Calculated properties

compound & space group & case & functional & density of states within about 0.2 eV of the Fermi level [states/eV per atom] \\
\hline
Ni3Cd3AlAs & Pmm2 & at 7.5 GPa & GGA-PBEsol & 0.350 \\